compound; symmetry; system; method; result
Cd4S3Se; Cm; (001)-plane biaxial strain: -4.5%; PBEsol; calculated band gap 0.6 eV
ZrNBr; -; isolated sheet, in-plane strain: +1%, biaxial; RPBE; mean electron effective mass 0.59 electron masses